Computed values

θ-aluminium oxide, hafnium–hydrogen complex ($\mathrm{Hf_{Al}}$–$\mathrm{H_{i}}$), charge +1, spin 1/2, on the Al site with 6 O at a mean 1.93 Å, about Cs symmetry, nucleus: Al with 6 O at 1.88 to 2.00 Å, 4.75 Å from the atom with the most spin by HSE06 (remark: this charge is never the stable one; the isotropic part lacks core polarization) → ²⁷Al Fermi contact coupling A$_{iso}$ 21.6 MHz, ²⁷Al anisotropic hyperfine constant b (A∥ = a + 2b) 1.23 MHz
2H-aluminium nitride, scandium–titanium complex ($\mathrm{Sc_{Al}}$–$\mathrm{Ti_{Al}}$), charge 0, spin 1/2, about Cs symmetry, nucleus: Al with 4 N at 1.87 to 1.89 Å, 3.23 Å from the atom with the most spin, mean of 2 alike by PBEsol on HSE06 geometries (remark: the isotropic part lacks core polarization) → ²⁷Al Fermi contact coupling A$_{iso}$ 2.77 MHz, ²⁷Al anisotropic hyperfine constant b (A∥ = a + 2b) 0.53 MHz